With r2SCAN+rVV10, we obtain for monoclinic Ni₅Zr₃Te₆ [Cm] a volume per atom of 22.8 Å3/atom.

With r2SCAN+rVV10, we obtain for LiBaN [I4/mmm] a volume per atom of 20.7 Å3/atom.